Calculated properties

Within DFT-r2SCAN, zinc titanium tungsten oxide (ZnTiWO₆) (P3̄1c, no. 163) is found to have a ΔEf of -2.5 eV per atom. Ag1 Ca1 La1 Se2 Te1 (Cmcm, no. 63) was studied in r2SCAN+rVV10, where its electric field gradient Vzz at Ag equals 3.54 ×10²¹ V/m², its Ag quadrupolar asymmetry parameter ηQ equals 0.08, its electric field gradient Vzz at Ca equals -1.54 ×10²¹ V/m², its Ca quadrupolar asymmetry parameter ηQ equals 0.07, its absolute value of eQV_zz/h at the calcium nucleus equals 1.51 MHz and its Ca NQR frequency ν_NQR (highest line) equals 0.324 MHz. Within r2SCAN+rVV10, titanium vanadium telluride (TiV₂Te₆) (C2/m, no. 12) is found to have a Ti-projected spin moment magnitude from a calculation with spin-orbit coupling of 0.20 μB, a V-projected spin moment magnitude from a calculation with spin-orbit coupling of 1.71 μB and a total ms (with SOC) of 3.26 μB per formula unit. Within DFT-r2SCAN, CaPd₄Ga₂ intermetallic (P4₂/mnm, no. 136) is found to have a C_abs/V of a small sphere in water (400–700 nm) of 20 μm²/μm³ and a C_abs/V of a small sphere in water (700–1350 nm) of 5.1 μm²/μm³. Within DFT-r2SCAN, lanthanum osmium oxide (La₄Os₆O₁₉) (I23, no. 197) is found to have a L* of 49, a CIELAB a* of 2, a colour coordinate b* of -13 and a colour coordinate C* (CIELAB) of 13. As1 La1 S1 (Pnma, no. 62) was studied in DFT-r2SCAN, where its ΔEf equals -1.9 eV per atom. calcium scandium gallium oxide (CaSc₂GaO) (P4/mmm, no. 123) was studied in DFT-r2SCAN, where its mean Bader atomic volume of calcium equals 12.8 Å³, its mean Bader atomic volume of scandium equals 13.3 Å³, its mean Bader atomic volume of gallium equals 37.0 Å³ and its mean Bader atomic volume of oxygen equals 12.7 Å³. trigonal LaF₃ was studied in DFT-r2SCAN, where its average Bader charge of La equals 2.41 e and its average Bader charge of F equals -0.80 e. Within DFT-r2SCAN, Hf2RhAu (P4/mmm) is found to have a L* of 77, a CIELAB a* of 4, a colour coordinate b* of 28 and a colour coordinate C* (CIELAB) of 28. MgRh₆Ga₅ intermetallic (Immm, no. 71) was studied in DFT-r2SCAN, where its average Bader charge of Mg equals 1.62 e, its average Bader charge of Rh equals -0.78 e and its average Bader charge of Ga equals 0.62 e. Within DFT-r2SCAN, CsNaRe2O8 (P-3m1) is found to have an energy separation ΔE to the next valence band of 0.05 eV. Within DFT-r2SCAN, LaIr2B2 (Fddd) is found to have an average Bader charge of La of 1.65 e, an average Bader charge of Ir of -0.85 e and an average Bader charge of B of 0.03 e.